Simulation summary

Task: estimate the PW91 result for Pb$_{3}$WS$_{6}$ [Fm-3m, #225] (with the lattice vectors of Ba$_{3}$WS$_{6}$).
Answer: computed band gap 0.00 eV

Task: estimate the GFN1-xTB (tight binding) result for SnSi$_{9}$C$_{2}$ [Cm, #8] (under uniaxial strain of -3% in the [010] direction, other dimensions fixed).
Answer: computed band gap 0.00 eV

Q: What does HSE06 give for CdHgSTe [R3m, #160] (-1.5% (0001) biaxial strain)?
A: The computed band gap is 0.00 eV.

Task: estimate the HSE06 result for an ultrathin sheet of H$_{2}$FeO$_{2}$ (in-plane ε$_{xx}$ = ε$_{yy}$ = -0.5%).
Answer: computed band gap 1.42 eV

Q: What does PBEsol give for an ultrathin sheet of ZrSnS$_{4}$ (ε$_{yy}$ = +2.4%, other strain components zero, y in-plane and ⊥ shortest lattice vector)?
A: The computed band gap is 0.18 eV.

Q: What does GW (G₀W₀@PBE) give for zinc-blende CdTe [F-43m] (+0.5% uniaxial strain along [001])?
A: The computed band gap is 1.26 eV.
Experiment gives unstrained CdTe (zincblende, F-43m) a band gap of 1.49 eV (298 K, direct).

Task: estimate the r2SCAN result for gupeiite (Fe$_{3}$Si) (20 GPa).
Answer: computed band gap 0.00 eV
When Fe3Si (Fm-3m) at ambient pressure is measured, the band gap is 0 eV (metallic, no gap).

Q: What does r2SCAN give for BiNbO$_{4}$ [Cmmm, #65]?
A: The computed band gap is 1.57 eV.
As measured, BiNbO4 (phase not stated) has a band gap of 3.5 eV.

Q: What does GLLB-SC give for KLi6BiO6 [R-3m] (+1% uniaxial strain along [1-100])?
A: The computed band gap is 3.33 eV.

Task: estimate the HSE06 result for an ultrathin sheet of Sb$_{2}$S$_{3}$ (in-plane ε$_{xx}$ = ε$_{yy}$ = +0.5%).
Answer: computed band gap 1.11 eV

Q: What does PBE give for InAlN$_{2}$ [P3m1, #156] (ordered P3m1 structure with 25% unlike-atom pairs)?
A: The computed band gap is 0.60 eV.
In experiments on Al0.5In0.5N (alloy, wurtzite, P63mc), the optical gap is 2.56 eV (film, sputtered on sapphire, degenerate n-type 10^20-10^21 cm-3, Burstein-Moss shifted).

Q: What does RPBE give for Al$_{2}$GaNP$_{2}$ [P3m1, #156] (1.5 GPa)?
A: The computed band gap is 0.00 eV.